At the DFT (PBEsol) level, diyttrium triselenide (P-3m1, no. 164) shows a wavenumber of the lowest-lying optical phonon at the Brillouin zone centre (negative if imaginary) of 76.81 cm⁻¹. At the hybrid DFT (HSE06) level, Cs2RbTlCl4 (I4/mmm, no. 139) (-1% uniaxial strain along [001]) shows a wavenumber of the lowest-lying optical phonon at the Brillouin zone centre (negative if imaginary) of -51.04 cm⁻¹.